Simulation summary

formula, functional, most stable charge with Fermi level in mid gap [e], highest stable charge [e], lowest stable charge [e]
nickel substituting for tungsten next to one hydrogen adatom in free-standing monolayer 2H-WS2, HSE, 0.00, 1, -1